| Compound | Symmetry | System | expt. | Theory | Calculated VBM–CBM gap [eV] |
|---|---|---|---|---|---|
| BaLa2Se3 | P-3m1 | - | - | HSE12 | 0.0 |
| NiAg2Cu5 | Cm, No. 8 | - | - | BLYP | 0.0 |
| Mg2Ni3P | P6_3/mmc, No. 194 | - | - | BEEF-vdW | 0.0 |
| Ca2SnO4 | Pbam | (100) surface, 14.3 Å film | bulk Ca2SnO4 (Pbam): band gap 5.05 eV | HSE06 hybrid DFT | 3.1 |